1. YAl3N4 in Cm, Rh on Al's site, an ordered alloy, on the 2a site with 4 N neighbours at a mean 1.95 Å: r2SCAN with HSE06 band edges (remark: less sure for a partly filled d or f shell; the host's gap may be too narrow) charge-state transition level (-1/-2) referenced to the VBM 3.10 eV, charge-state transition level (-1/-2) under the CBM 0.61 eV
2. amorphous-phase In2O3, In atom (bonded to 6 O; 2.44 Å from the defect) at interstitial H (charge -1; as a hydroxyl; nearest metals In at 2.4 Å, In at 2.5 Å, In at 2.7 Å, In at 2.9 Å and In at 2.9 Å): DFT (r2SCAN) (remark: not checked against measurements; a learned potential made the glass; it may ionize in a larger cell; metals trap two of the electrons, and in HSE06 such forms are almost never as stable as charge +1; includes a lasting rearrangement of the glass; without the cell's charged background, about 0.2 eV higher per unit of positive charge; with the core hole its sign may differ) initial-state ΔBE(In 1s) vs. the In mean in the defect-free film -0.01 eV, defect-induced initial-state shift in the In 1s binding energy of the same atom -0.27 eV
3. (101)-oriented alpha-cristobalite SiO2 with 4.9 Q3 Si-OH surface sites per nm², gain peak (mostly the O-H stretch of OH bonded to Hf and Zn) in the infrared difference spectrum (after less before, reacting groups only, field normal to the surface, 20 cm-1 line width) of the step Hf-O-H* + ZnEt2 → Hf-O-ZnEt* + C2H6 (earlier: HfCl4 binds at O-H and loses Cl as HCl, then H2O replaces the grafted group's Cl with OH, releasing HCl (three times)), cell area 1.6 nm²: r2SCAN+rVV10 (remark: not checked against measurements; the product may have lower forms) IR band strength gained per cell, quoted for a single line with the same peak height 27 km/mol
4. N replacing O near the interface of an amorphous SiO2 layer on amorphous InGaZnO4, distance to interface 1 = 0.3 Å, in a-SiO2, nearest neighbors 1 × In, 1 × Si, 1 × Zn: TASK (remark: one site in one model; includes a wider rearrangement of the stack; not converged with the cell's size; an unsure charge correction; its depth differs with its charge; the same calculation in HSE06 missed its lab check) defect level (+5/+1) above EV of a-InGaZnO4 0.99 eV
5. α-Al2O3 in R-3c, Mg on Al's site next to Zn on Al's site, charge -1, spin 1/2, about C1 symmetry, nucleus: O with 3 Al at 1.83 to 1.96 Å and 1 Zn at 2.12 Å, 2.52 Å from the atom with the most spin: r2SCAN on HSE06 geometries (remark: HSE06, which gave the structure, may spread the hole too far) eQV_zz/h at the ¹⁷O nucleus 1.53 MHz, Voronoi spin population of the atom 0.085 electrons
6. beta-silicon nitride, carbon–magnesium complex (C_{Si}–Mg_{Si}), charge -1, spin 1/2, about C1 symmetry, nucleus: Si with 4 N at 1.68 to 1.75 Å, 3.25 Å from the atom with the most spin: hybrid DFT (HSE06) (remark: the isotropic part lacks core polarization) smallest-magnitude principal value of the ²⁹Si hyperfine tensor 11.2 MHz, median-magnitude eigenvalue of A(²⁹Si) 12.8 MHz, ²⁹Si principal hyperfine coupling constant of largest magnitude 13.6 MHz
7. interstitial O in amorphous In-Ga oxide (In:Ga = 1:5), at a site where it rests at charge 0 as a peroxide ion, with O bonded to Ga at 2.00 Å, Ga at 2.09 Å, and O bonded to Ga at 1.87 Å, Ga at 1.99 Å, Fermi level at the conduction band minimum, against ½O2: DFT (r2SCAN) (remark: a learned potential made the glass; not checked against measurements, and a related check on crystals missed; one site in one model) charged-state formation energy (q = -2) -1.38 eV
8. a-In–Ga–Zn–O with cation ratio In:Ga:Zn = 2:3:1, In atom (bonded to 5 O and 1 H; to 6 O without the defect; 2.07 Å from the defect) at an O vacancy holding one H (charge +1; as H on metal; the missing O was bonded to 1 In, 2 Ga and 1 Zn; nearest metals Ga at 1.8 Å, Zn at 2.2 Å, In at 2.4 Å, Ga at 3.1 Å and Zn at 3.5 Å): DFT (r2SCAN) (remark: such values missed their lab check, which had only other elements; a learned potential made the glass; includes a lasting rearrangement of the glass) ¹¹⁵In quadrupole coupling C_Q (eQV_zz/h) 212 MHz, EFG asymmetry parameter η 0.60
9. Si3Ge (P-4m2) with Te on 0.521% of the Si sites (1.9×10²⁰ cm⁻³), ordered alloy, periodic array of neutral dopants, site beside 2 Si and 2 Ge, at the undoped r2SCAN lattice, site symmetry mm2: DFT (r2SCAN) (remark: not checked against measurements; another form is close in energy, and other methods may prefer it) spin-orbit-induced change in the band-filling energy EF − Ec of the undoped host at equivalent rigid-band electron doping -0.001 eV
10. reaction MoO(PhEt)* → Mo(PhEt)* + O* on Mo(321) precovered with 13.2 O per nm², 1.67 nm² cell, PhEt: ethylbenzene: harmonic transition-state theory on rev-vdW-DF2 (remark: this method missed its lab check on clean surfaces' barriers; the layer has a lower arrangement that the search missed; the barrier may be too high, as the path starts above the reactants' lowest state; may be too fast, as any rise to the separated fragments isn't counted) lg(k_fwd/s⁻¹) at 200 °C -6.7, lg(k_fwd/s⁻¹) at 300 °C -3.2, lg(k_fwd/s⁻¹) at 400 °C -0.8
11. m-zirconia, niobium–fluorine complex (Nb_{Zr}–F_{i}), charge -2, spin 1, about C1 symmetry, nucleus: Nb with 7 O at 2.07 to 2.35 Å, part of the defect and with the most spin: r2SCAN on HSE06 geometries (remark: not checked against measurements) eQV_zz/h of the ⁹³Nb nucleus -57.9 MHz
12. wurtzite AlN in P63mc, S on N's site next to Zn on Al's site, charge +1, spin 1/2, about Cs symmetry, nucleus: N with 3 Al at 1.91 Å and 1 Zn at 2.14 Å, with the most spin: hybrid DFT (HSE06) smallest-magnitude principal value of the ¹⁴N hyperfine tensor -12.1 MHz, ¹⁴N HFC principal value Aii (second largest in magnitude) -12.1 MHz, A(¹⁴N) principal value (largest in magnitude) 73.8 MHz, core-polarization contribution to the ¹⁴N isotropic hyperfine coupling constant -28.6 MHz